First-principles data

When the gas-phase ion-pair formation e⁻ + LaH(vinyl)2 → La(vinyl)2⁺ + H⁻ + e⁻ is calculated with PBE0-D3(BJ)//ωB97X-D3(BJ) (remark: not checked against measurements), the thermochemical threshold at 0 K is 7.06 eV.